Computed values

K3Sc2HfTe6 (C2/m) was studied in r2SCAN+rVV10, where its K 3p PDOS per atom integrated over occupied states equals 6.0, its occupied K 3p band centre relative to EF equals -15.55 eV, its Sc 3d PDOS per atom integrated over occupied states equals 1.7, its occupied Sc 3d band centre relative to EF equals -3.16 eV, its Hf 5d PDOS per atom integrated over occupied states equals 2.8 and its Te 5s PDOS per atom integrated over occupied states equals 1.8. Sc3Mg3Pd2Pt (P-62m) was studied in DFT-r2SCAN, where its ε″ (interband, 0.5 eV) equals 101, its ε″ (interband, 0.75 eV) equals 56, its ε″ (interband, 1 eV) equals 34, its ε″ (interband, 1.25 eV) equals 25, its ε″ (interband, 1.5 eV) equals 23 and its ε″ (interband, 2 eV) equals 13.